First-principles data

Task: estimate the r²SCAN result for monoclinic NaLaP4O12 (P21/c).
Answer: V_zz at the Na nucleus 0.61 ×10²¹ V/m², η of the EFG at Na 0.54, modulus of the sodium nuclear quadrupole coupling e²Qq/h 1.54 MHz, highest Na NQR frequency 0.806 MHz, V_zz at the La nucleus 9.78 ×10²¹ V/m² and η of the EFG at La 0.84

Q: What does r²SCAN+rVV10 shifted to the HSE06 gap give for trigonal CsCd2NpBr8 (P-3)?
A: The direct absorption onset at α = 1 μm⁻¹ is 3.63 eV, the computed offset of the absorption onset above the band gap is 0.26 eV, the direct absorption onset at α = 10 μm⁻¹ is 4.90 eV, the direct absorption coefficient at 589 nm is 0.00 per μm and the theoretical maximum power conversion efficiency of a 0.5 μm thick solar cell from direct absorption is 0.7 %.